{"formula": "CaPbI4", "sg": "P2/m", "xc": "r2SCAN+rVV10", "computed E_gap [eV]": 3.23}
{"formula": "intermetallic CoNiCu2", "sg": "Cm, no. 8", "xc": "r2SCAN+rVV10", "density of states N(E) averaged over approximately E_F ± 0.4 eV [states/eV per atom]": 0.715, "spin polarization near E_F [%]": -58.28, "max. atomic spin moment m_s [μ_B]": 2.009}
{"formula": "Al3PAs2", "sg": "Imm2, no. 44", "case": "neutral Al vacancy (next to 3 As and 1 P), 54-atom cell", "xc": "r2SCAN", "remark": "doubtful: the moment doesn't fit the electron count, so bands are partly filled on this k-mesh", "net spin magnetisation per cell [μ_B]": 1.25, "max. atomic spin moment m_s [μ_B]": 0.193}
{"formula": "magnesium iron tin oxide (MgFe2SnO6)", "sg": "R3, no. 146", "xc": "RPBE", "max. atomic spin moment m_s [μ_B]": 3.734}
{"formula": "Y4HfTi2SnO14", "sg": "C2/m", "xc": "TPSS", "remark": "doubtful", "harmonic mean of the directional hole effective masses [m_0]": 1.141}
{"formula": "wurtzite CdSe", "case": "(10-10) surface, 18.6 Å film", "xc": "PBEsol+D3(BJ)", "electron affinity [eV]": 4.76, "measured": "CdSe (hexagonal, P63mc): electron affinity = 4.95 eV"}
{"formula": "hcp Co", "sg": "P6_3/mmc, no. 194", "case": "Ni at a substitutional site, 1 in 36", "xc": "MACE-MPA-0 (machine-learned potential)", "substitutional energy [eV]": -0.01}
{"formula": "nickel tin antimonide (Ni3Sn2Sb2)", "sg": "C2/m, no. 12", "case": "(001) surface, 5.1 Å film", "xc": "r2SCAN", "work function [eV]": 4.32}
{"formula": "zinc-blende SnGe", "case": "(110) surface, 10.8 Å film, hydrogen-capped", "xc": "r2SCAN", "electron affinity [eV]": 3.79}
{"formula": "aluminum gallium arsenide (Al5GaAs6)", "sg": "P31m, no. 157", "case": "(10-10) surface, 6.1 Å film", "xc": "PBEsol", "electron affinity [eV]": 4.57}
{"formula": "hafnium zirconium oxide (HfZrO4)", "sg": "Pmmn, no. 59", "case": "(010) surface, 5.4 Å film", "xc": "PBEsol", "electron affinity [eV]": 2.19}
{"formula": "zinc zirconium oxide (ZnZrO3)", "sg": "R3c, no. 161", "xc": "rigid-ion Morse (force field)", "wavenumber of the lowest-lying optical phonon at the Brillouin zone centre (negative if imaginary) [cm-1]": 120.3}
{"formula": "GeSi3C3Sn", "sg": "P3m1, no. 156", "xc": "r2SCAN", "density of states N(E) averaged over approximately E_F ± 0.4 eV [states/eV per atom]": 0.117}
{"formula": "HfSnO4", "sg": "Cmmm", "xc": "LDA", "ΔE_f [eV/atom]": -3.00}
{"formula": "Mo3WNb2S6Se6", "sg": "P-62m, no. 189", "xc": "GFN1-xTB (tight binding)", "remark": "doubtful: it relaxed to a cell whose proportions differ from the given one's by over 8%", "computed E_gap [eV]": 0.00}
{"formula": "scandium copper aluminum oxide (ScCu2AlO4)", "sg": "P-3m1, no. 164", "case": "(11-20) surface, 7.5 Å film", "xc": "HSEsol", "electron affinity [eV]": 1.93}